Computed values

crystal  symmetry  method  elastic constant (C11) [GPa]  elastic constant (C12) [GPa]  elastic constant (C13) [GPa]  elastic constant (C22) [GPa]  elastic constant (C23) [GPa]  elastic constant (C33) [GPa]
Ta₂NiTe₆  C2/m  r2SCAN+rVV10  37.5  12.7  16.4  98.6  18.1  96.9